Compound & Symmetry & Case & Method & Remark & Binding energy of interstitial C to the vacancy (positive if they attract, without zero-point energy) [eV] & Binding energy of interstitial C to the vacancy (positive if they attract, with zero-point energy from r2SCAN) [eV] \\
\hline
TaSi2 & P6222 & C trapped at a vacancy of Ta, C next to 4 Si & r²SCAN+rVV10 on rescaled r²SCAN geometries & not checked against measurements & 1.08 & 1.11 \\
molybdenum phosphide & P$\bar{6}$m2, #187 & one C atom captured by the Mo monovacancy, C coordinated by 3 P and 1 Mo & PBEsol on rescaled r²SCAN geometries & not checked against measurements & 1.69 & 1.65 \\